{"formula": "reaction Rh(acac)(cod)* → Rh(cod)* + acac* on Rh(111) precovered with 5.1 O per nm²", "case": "1.57 nm² cell, acac: acetylacetonate, cod: 1,5-cyclooctadiene", "xc": "rev-vdW-DF2", "remark": "this method missed its lab check on clean surfaces' barriers; DFT didn't follow the whole path; the clean surface's value is doubtful", "energy of the transition state less that on the clean surface, both relative to the gas [eV]": 0.81}
{"formula": "the third intermediate in the aqueous cleavage of the Si-N bond of SiF3-NHSiH3 (a cluster model of silicon nitride) by HF", "case": "2 further explicit waters, etchant at 1 mol/L, associative path; at this point: adduct", "xc": "B3LYP-D4/C-PCM", "Si-N distance (bond to the leaving group) [Å]": 1.961, "Si-O distance (new bond) [Å]": 1.884, "angle between the new bond and the bond to the leaving group [degrees]": 86}
{"formula": "gas-phase InF3 + Si2Cl6 silylation product complex before separation into In(SiCl3)F2 and SiCl3F", "case": "calculated as a singlet", "xc": "PW6B95-D3(BJ)//ωB97X-D3(BJ)", "remark": "not checked against measurements", "enthalpy at 298 K relative to the separated reactants [kJ/mol]": -182.0}
{"formula": "reaction Sc(Me-amd)Cp2* → Sc(CH3NC(CH3)NCH2)Cp2* + H* on Sc/Si-terminated ScSi(010) (axes c < a < b)", "case": "Me-amd: N,N'-dimethylacetamidinate", "xc": "optB88-vdW//rev-vdW-DF2", "remark": "the same calculation in rev-vdW-DF2 missed its lab check; further bonds break past the saddle", "energy of the transition state relative to the gas-phase reactant [eV]": -1.73}
{"formula": "alpha-Al2O3", "case": "Ru_Al center, spin-1 center in the +1 charge state, symmetry close to C1", "xc": "HSE", "net spin on all the Al atoms [electrons]": 0.03, "net spin on all the O atoms [electrons]": 0.41, "net spin on all the Ru atoms [electrons]": 1.56}
{"formula": "hexagonal Hf", "sg": "P6_3/mmc", "case": "Ni solute atom at an Hf lattice site near the I2 SF on (0001)", "xc": "r²SCAN", "remark": "this method missed its lab check; the reference site may not be converged; a lower structure may be missing", "change in the fault energy per 1% of sites (estimated for a dilute random solution) [mJ/m²]": -12.3}
{"formula": "reaction Ti(N(CH3)2)4(g) + 1/3 Si3H8(g) → TiSi(s) + 4 CH3NCH2(g) + 10/3 H2(g)", "xc": "rev-vdW-DF2", "remark": "this method missed its lab check, putting depositions too far uphill", "electronic reaction energy [eV]": 4.81, "reaction free energy with each gas at 1 bar (200 °C) [eV]": 0.29, "reaction free energy with each gas at 1 bar (300 °C) [eV]": -0.50, "reaction free energy with each gas at 1 bar (400 °C) [eV]": -1.29}
{"formula": "amorphous 2:1:3 indium-gallium-zinc oxide", "case": "Ga atom (bonded to 5 O; to 4 O without the defect; 3.69 Å from the defect) at interstitial H (charge -1; as a hydroxyl; nearest metals Zn at 2.3 Å, In at 2.5 Å, Zn at 2.6 Å, In at 2.8 Å and In at 2.8 Å)", "xc": "LAK on r²SCAN geometries", "remark": "such values missed their lab check; a learned potential made the glass; it may ionize in a larger cell; metals trap two of the electrons, and in HSE06 such forms are almost never as stable as charge +1", "quadrupole coupling C_Q of ⁷¹Ga [MHz]": 13.8}
{"formula": "zero-bias junction of w-Al0.67Sc0.33N(0001) with Ti-terminated TiN(111) on both sides", "case": "8 cation planes thick, ordered alloy with zigzag chains of the rarer cation, rock-salt TiN strained to fit the film, single domain, with Mg in place of all the outermost cations at its top interface, polarized toward the top interface", "xc": "r²SCAN+rVV10", "remark": "not checked against measurements; the electrode is strained by up to 5.6%; an interface reacted", "out-of-plane zero-field polarization of the structure in the film's middle (counted from the layered hexagonal structure) [μC/cm²]": 109.0, "electric displacement field in the film's middle [μC/cm²]": 111.0, "out-of-plane strain in the film's middle (relative to the bulk at the same in-plane lattice) [%]": 0.4}
{"formula": "Cl-terminated Si(100)-(2×1) (one Cl per dimer atom)", "case": "one impact of a neutral 25 eV F atom, θ = 0°, impact point 0.1 Å from the uppermost Si atom, impact parameter 0.75 Å to an Cl at +1.9 Å and 0.10 Å to an Si at 0 Å relative to the top, Ts = 0 K, depth positive below the highest host atom, negative above", "xc": "r²SCAN molecular dynamics", "remark": "one trajectory, not a mean", "kinetic energy of the slab (at 22.5 fs) [eV]": 9.80, "kinetic energy of the slab (at 27.7 fs) [eV]": 10.44, "kinetic energy of the slab (at 59.8 fs) [eV]": 15.22, "kinetic energy of the slab (at 138.5 fs) [eV]": 10.08, "kinetic energy of the slab (at 276.7 fs) [eV]": 7.15, "kinetic energy of the slab (at 363.2 fs) [eV]": 6.84}
{"formula": "Pd at the coincidence interface of Rh(111) with Ti-terminated TiN(111)", "case": "most stable site, one solute atom per 1.00 nm², matched at 16:13 surface cells, rotated by 13.9°, TiN strained by -0.4% and -0.4%", "xc": "r²SCAN", "remark": "an idealized interface, with no sites tried inside the TiN", "shortest Pd-Rh distance from the solute [Å]": 2.68, "Bader charge of the Pd solute [e]": -0.11, "Hirshfeld magnetic moment of the Pd solute [μB]": 0.00, "Voronoi volume of the Pd solute [Å³]": 14.4}
{"formula": "an extra Ca atom in hydrogenated amorphous silicon carbonitride (SiCN:H) with 21% H", "case": "charge 0, mean over cells' lowest sites", "xc": "DD-PBE0 on r²SCAN geometries", "remark": "not checked against measurements; the glass is a bond-switching model; the guest binds to a flaw of the glass in some cells; the glass settled further in some cells", "solution energy (against a free Ca atom) [eV]": -5.06}